DFT results

Compound	Space group	Case	Theory	Remark	Computed energy band gap [eV]
monoclinic Ta2MoS6	Cm	-	r2SCAN+rVV10	-	0.00
hexagonal Sc2InN	P63/mmc	spin-unpolarized	r²SCAN	-	0.00
LuAP (lutetium orthoaluminate)	-	-	r2SCAN+rVV10	-	6.80
tetragonal MgHgCd2Te4	I-42m	-	r2SCANh	-	1.67
Ba2CuScO4	P4/mmm	-	HSE	-	3.45
WCu63	Fm-3m	-	r²SCAN	-	0.00
monoclinic Sn5Te7	C2/m	-	GGA-PBEsol	-	0.00
Ba2CdAs2	Cmc21	-	an optimally tuned hybrid with spin-orbit coupling	-	1.08
hexagonal Ba3MgTa2O9 (barium magnesium tantalum oxide)	P63/mmc	-	HSE	-	5.13
tetragonal lead(II) titanate	P4mm	-	HSE	-	3.08
rhombohedral ordered ScTe0.5S0.5	R3m	-	HSE	-	0.00
triclinic Cu7InCr8O32	P-1	-	r2SCAN+U	-	0.00
hexagonal Ni5SiP	P63cm	-	r²SCAN	-	0.00
tetragonal Ho2VO4(PO4)	I-4m2	-	r²SCAN	4f levels left out	3.42
monoclinic Al2SnO5	C2/c	-	HSE	-	5.23
K3GeTe3	C2/m	-	r²SCAN	-	1.49